Calculated properties

Task: estimate the DFT (PBEsol) result for tetragonal YOBr (P4/nmm).
Answer: cell volume per atom 20.2 Å3/atom

Task: estimate the SevenNet-l3i5 (machine-learned potential) result for tetragonal Ti₂Ba₃O₆ (I4/mmm).
Answer: bulk modulus B0 95 GPa

Q: What does DFT (PBEsol) give for a (101̄0)-oriented rhombohedral AlIrF₆ surface (R3̄) (4.3 Å film)?
A: The electron affinity is 6.45 eV.

Q: What does rVV10 give for a 2D sheet of monoclinic Zr₂Hf₂S₅Te₃ (Pm) (3 layers)?
A: The electronic DOS in a window of about ±0.2 eV centered on the Fermi energy is 0.123 states/eV per atom.

Task: estimate the WC result for Sn substituting for Si in Ti5GeSi2 (Fmmm) (1 in 8) (remark: doubtful: it includes the strain energy of another functional's geometry).
Answer: substitution energy 1.97 eV

Q: What does hybrid DFT (HSE06) give for a (110)-oriented cubic BiAgMg surface (F4̄3m) (7.0 Å film) (remark: doubtful)?
A: The electronic DOS in a window of about ±0.2 eV centered on the Fermi energy is 0.120 states/eV per atom.

Task: estimate the DFT (r2SCAN) result for Mn substituting for V (next to 1 Al, 7 Cr and 6 V) in V6Cr5Al (C2/m) (1 in 12).
Answer: electronic DOS in a window of about ±0.4 eV centered on the Fermi energy 0.798 states/eV per atom

Task: estimate the DFT (r2SCAN) result for a neutral vacant aluminum site in monoclinic AlGa₂InAs₄ (Pm) (32-atom cell).
Answer: mean radial displacement of the defect's first coordination shell (positive outward) -0.192 Å and maximum displacement of a host atom from its unrelaxed position 0.502 Å

Q: What does DFT-LDA give for a (001)-oriented monoclinic ZnNaCsS₂ surface (C2/c) (8.2 Å film)?
A: The electron affinity is 2.61 eV.

Q: What does DFT (r2SCAN) give for tetragonal Pd₂Co₃Fe₅ (P4/mmm)?
A: The electronic DOS in a window of about ±0.2 eV centered on the Fermi energy is 0.524 states/eV per atom, the spin polarization P close to the Fermi level is -53.43 %, the polycrystalline shear modulus in the Voigt-Reuss-Hill approximation is 89.26 GPa, the isotropic Young's modulus in the Voigt–Reuss–Hill (VRH) scheme is 230.7 GPa, the stiffness matrix element C11 is 290.4 GPa and the stiffness matrix element C12 is 99.82 GPa.

Q: What does hybrid DFT (HSE06) give for cubic ordered Ta₀.₇₅Nb₀.₂₅Ru₃ (Im3̄m)?
A: The electronic DOS in a window of about ±0.4 eV centered on the Fermi energy is 0.850 states/eV per atom, the polycrystalline shear modulus in the Voigt-Reuss-Hill approximation is 148.6 GPa, the isotropic Young's modulus in the Voigt–Reuss–Hill (VRH) scheme is 384.8 GPa, the formation energy referenced to the Pm3̄m phases of NbRu₃ and TaRu₃ is -0.480 meV per atom, the polycrystalline Poisson's ratio ν (Hill average) is 0.294 and the longitudinal wave speed cL in a polycrystal is 6.161 km/s.

Q: What does DFT (PBEsol) give for LaPt4Zn (F-43m)?
A: The electronic DOS in a window of about ±0.4 eV centered on the Fermi energy is 0.411 states/eV per atom.